Computed values

Zn<sub>5</sub>TeSe<sub>4</sub> [I-4m2], (001) slab, top layer a half layer of Zn, then Se, Zn, Se, Zn, Se, Zn and Se, from the bulk band edges
functional: hybrid DFT (HSE06)
electron affinity: 3.58 eV

La5Sn3 [I4/mcm], (100) surface, ending in La over Sn
functional: DFT (r2SCAN)
surface energy: 0.87 J/m²

La<sub>4</sub>MnOS<sub>6</sub> [P6<sub>3</sub>mc], (11-20) slab, top layer S, then LaS and La<sub>2</sub>MnOS<sub>2</sub>
functional: DFT (r2SCAN)
moment within spheres of topmost atoms (Mn): 4.14 μB

Ag<sub>2</sub>TeS<sub>3</sub> [Cc], Ag<sub>Te</sub> center
functional: r²SCAN with HSE06 band edges
unpaired electrons (charge +2): 1
unpaired electrons (charge +1): 0.00
unpaired electrons (charge 0): 1
unpaired electrons (charge -1): 0.00
unpaired electrons (charge -2): 1
unpaired electrons (charge -3): 0.00

Sc<sub>6</sub>CN<sub>2</sub> [C2/m]
functional: DFT (r2SCAN)
volume: 16.5 Å³ per atom

corundum Al<sub>2</sub>O<sub>3</sub> [R-3c], F<sub>i</sub> diffusion, charge state +1
functional: DFT (r2SCAN)
remark: At the highest saddle the closed shell isn't the lowest electronic state
migration barrier (within the (0 0 1) plane): 2.00 eV
upper bound on the migration barrier (in all three dimensions): 2.33 eV

Ti<sub>2</sub>TlC MAX phase, (0001) slab, top layer Tl, then Ti
functional: DFT (r2SCAN)
work function: 4.30 eV

YPTeSe<sub>3</sub> [P-1]
functional: hybrid DFT (HSE06)
calculated layer band gap: 1.60 eV

HfZrO<sub>4</sub> [Pc], Sc<sub>Hf</sub>–V<sub>O</sub> pair, atomically ordered alloy
functional: hybrid DFT (HSE06)
remark: shallow levels aren't counted
highest stable charge: 2 e
lowest stable charge: -3 e

CdZnTe2 [P-4m2], (001) surface, ending in half a plane of Zn over Te
functional: r²SCAN+rVV10
tensile surface stress averaged over directions: 0.0 N/m

CsLiCdP<sub>2</sub>O<sub>7</sub> [Pmc2<sub>1</sub>], (110) slab, top layer 2 Cs, then O
functional: DFT (r2SCAN)
calculated gap at face: 3.85 eV

Nb3Sb2Te5 [I-43m], Sb vacancy
functional: r²SCAN with HSE06 band edges
unpaired electrons (charge +1): 0.00
unpaired electrons (charge 0): 1
unpaired electrons (charge -1): 0.00
unpaired electrons (charge -2): 1